Computed values

Compound; System; Method; Remark; Result
a shorted capacitor of polar (Pca21) Hf0.5Zr0.5O2 (001) between Mo(110) electrodes; 8 cation planes thick, ordered alloy, bcc Mo strained to fit the film, single domain, polarization counted from cubic fluorite, with In in place of all the outermost cations and 1/2 O removed for each outermost cation at its top interface, polarized toward the top interface, at the interface that the polarization points away from; r2SCAN+rVV10; "not checked against measurements; an interface reacted"; "distance between the film's outermost cation plane and the first electrode plane 2.81 Å; corrugation of the electrode plane nearest the film 0.28 Å; Bader charge summed over the near half of the electrode, per interface area 3.16 e/nm²; ⟨q_Bader⟩ of the film's outermost O atoms -1.24 e; Δz_max of the film's O beyond its outermost cations 1.49 Å"
shorted Hf0.5Zr0.5O2-based FeCAP (Pca21 phase, (111) orientation) with Ir(111) electrodes; 6 cation planes thick, ordered alloy, fcc Ir strained to fit the film, abrupt single-domain model, polarization counted from cubic fluorite, with 1/2 O removed for each outermost cation at its top interface, polarized away from the top interface, at the interface that the polarization points away from; r2SCAN+rVV10; not checked against measurements; "distance between the film's outermost cation plane and the first electrode plane 2.59 Å; corrugation of the electrode plane nearest the film 0.22 Å; Bader charge summed over the near half of the electrode, per interface area -3.32 e/nm²; ⟨q_Bader⟩ of the film's outermost O atoms -1.25 e; Δz_max of the film's O beyond its outermost cations 0.55 Å"
a shorted capacitor of polar (Pca21) Hf0.5Zr0.5O2 (001) between Ta-ended TaN(111) electrodes; 8 cation planes thick, ordered alloy, rock-salt TaN strained to fit the film, abrupt single-domain model, polarization counted from cubic fluorite, with 1/2 O removed for each outermost cation at its top interface, polarized toward the top interface, at the interface that the polarization points away from; r2SCAN+rVV10; "not checked against measurements; an electrode reconstructed"; "distance between the film's outermost cation plane and the first electrode plane 2.79 Å; corrugation of the electrode plane nearest the film 0.13 Å; Bader charge summed over the near half of the electrode, per interface area 4.96 e/nm²; ⟨q_Bader⟩ of the film's outermost O atoms -1.35 e; Δz_max of the film's O beyond its outermost cations 1.56 Å"
a shorted capacitor of polar (Pca21) Hf0.5Zr0.5O2 (001) between Ti-ended TiN(111) electrodes; 8 cation planes thick, ordered alloy, rock-salt TiN strained to fit the film, single domain, polarization counted from cubic fluorite, with Al in place of all the outermost cations and 1/2 O removed for each outermost cation at its top interface, polarized away from the top interface, at the interface that the polarization points toward; r2SCAN+rVV10; "not checked against measurements; the film became distorted at an interface; the film reconstructed here"; "distance between the film's outermost cation plane and the first electrode plane 2.64 Å; corrugation of the electrode plane nearest the film 0.19 Å; Bader charge summed over the near half of the electrode, per interface area 5.92 e/nm²; ⟨q_Bader⟩ of the film's outermost O atoms -1.41 e; Δz_max of the film's O beyond its outermost cations 1.56 Å"
short-circuited WN(0001)/Al0.86B0.14N(0001)/WN(0001) capacitor with a wurtzite film and W-terminated electrodes; 8 cation planes thick, ordered alloy with zigzag chains of the rarer cation, NiAs-type WN strained to fit the film, single domain, at the interface that the polarization points away from; r2SCAN+rVV10; "not checked against measurements; the electrode is strained by up to 5.5%; an interface reacted"; "distance between the film's outermost cation plane and the first electrode plane 2.66 Å; corrugation of the electrode plane nearest the film 0.14 Å; Bader charge summed over the near half of the electrode, per interface area 4.26 e/nm²; ⟨q_Bader⟩ of the film's outermost N atoms -2.14 e; Δz_max of the film's N beyond its outermost cations 1.04 Å"
a shorted capacitor of wurtzite Zn0.67Mg0.33O (0001) between Si-ended CoSi2(111) electrodes; 8 cation planes thick, ordered alloy with zigzag chains of the rarer cation, fluorite-type CoSi2 strained to fit the film, single domain, at the interface that the polarization points toward; r2SCAN+rVV10; "not checked against measurements; an electrode reconstructed; an interface reacted"; "distance between the film's outermost cation plane and the first electrode plane 2.21 Å; corrugation of the electrode plane nearest the film 0.10 Å; Bader charge summed over the near half of the electrode, per interface area -2.05 e/nm²; ⟨q_Bader⟩ of the film's outermost O atoms -1.40 e; Δz_max of the film's O beyond its outermost cations -0.62 Å"
Pca2_1 Hf0.5Zr0.5O2(001) ferroelectric capacitor with Si-terminated CoSi2(001) electrodes under short-circuit boundary conditions; 8 cation planes thick, ordered alloy, fluorite-type CoSi2 strained to fit the film, abrupt single-domain model, polarization counted from cubic fluorite, with 1/2 O added for each outermost cation at its top interface, polarized away from the top interface, at the interface that the polarization points away from; r2SCAN+rVV10; "not checked against measurements; the electrode is strained by up to 5.1%"; "distance between the film's outermost cation plane and the first electrode plane 2.94 Å; corrugation of the electrode plane nearest the film 0.10 Å; Bader charge summed over the near half of the electrode, per interface area 8.47 e/nm²; ⟨q_Bader⟩ of the film's outermost O atoms -1.49 e; Δz_max of the film's O beyond its outermost cations 1.30 Å"
a shorted capacitor of wurtzite Al0.67Sc0.33N (0001) between Pd(001) electrodes; 8 cation planes thick, ordered alloy with zigzag chains of the rarer cation, fcc Pd strained to fit the film, abrupt single-domain model, at the interface that the polarization points away from; r2SCAN+rVV10; "not checked against measurements; the electrode is strained by up to 6.7%; an electrode reconstructed"; "distance between the film's outermost cation plane and the first electrode plane 2.42 Å; corrugation of the electrode plane nearest the film 0.57 Å; Bader charge summed over the near half of the electrode, per interface area 0.86 e/nm²; ⟨q_Bader⟩ of the film's outermost N atoms -1.86 e; Δz_max of the film's N beyond its outermost cations 0.67 Å"
a shorted capacitor of wurtzite Al0.67Sc0.33N (0001) between Pt(111) electrodes; 8 cation planes thick, ordered alloy with zigzag chains of the rarer cation, fcc Pt strained to fit the film, single domain, with 1/3 F added for each outermost cation at its top interface, polarized toward the top interface, at the interface that the polarization points toward; r2SCAN+rVV10; "not checked against measurements; the film reconstructed here"; "distance between the film's outermost cation plane and the first electrode plane 2.26 Å; corrugation of the electrode plane nearest the film 0.44 Å; Bader charge summed over the near half of the electrode, per interface area -4.81 e/nm²; ⟨q_Bader⟩ of the film's outermost F atoms -0.89 e; ⟨q_Bader⟩ of the film's outermost N atoms -1.92 e; Δz_max of the film's F beyond its outermost cations -1.00 Å"
short-circuited V(001)/BaTiO3(001)/V(001) capacitor with a tetragonal P4mm film; 17 cation planes thick, ending in BaO, bcc V strained to fit the film, started as one domain, polarity named as it started, at the interface that the polarization points away from; r2SCAN+rVV10; "not checked against measurements; the electrode is strained by up to 5.9%; the film split into two opposed domains, so its polarization and field are only means"; "distance between the film's outermost cation plane and the first electrode plane 2.59 Å; corrugation of the electrode plane nearest the film 0.56 Å; Bader charge summed over the near half of the electrode, per interface area 2.21 e/nm²; ⟨q_Bader⟩ of the film's outermost O atoms -1.30 e; Δz_max of the film's O beyond its outermost cations 0.51 Å"
a shorted capacitor of polar (Pca21) ZrO2 (001) between Mo(110) electrodes; 8 cation planes thick, bcc Mo strained to fit the film, abrupt single-domain model, polarization counted from cubic fluorite, with 1 O removed for each outermost cation at its top interface, polarized away from the top interface, at the interface that the polarization points toward; r2SCAN+rVV10; "not checked against measurements; the film reconstructed here"; "distance between the film's outermost cation plane and the first electrode plane 2.54 Å; corrugation of the electrode plane nearest the film 0.41 Å; Bader charge summed over the near half of the electrode, per interface area 0.51 e/nm²; ⟨q_Bader⟩ of the film's outermost O atoms -1.26 e; Δz_max of the film's O beyond its outermost cations 1.25 Å"
a shorted capacitor of tetragonal (P4mm) PbTiO3 (001) on SrO-ended SrRuO3(001) and under Pd(001); 17 cation planes thick, ending in TiO2, cubic perovskite SrRuO3 and fcc Pd strained to fit the film, abrupt single-domain model, polarized away from the top interface, at the interface that the polarization points away from; r2SCAN+rVV10; not checked against measurements; "distance between the film's outermost cation plane and the first electrode plane 2.34 Å; corrugation of the electrode plane nearest the film 0.00 Å; Bader charge summed over the near half of the electrode, per interface area 1.49 e/nm²; ⟨q_Bader⟩ of the film's outermost O atoms -1.13 e; Δz_max of the film's O beyond its outermost cations 0.25 Å"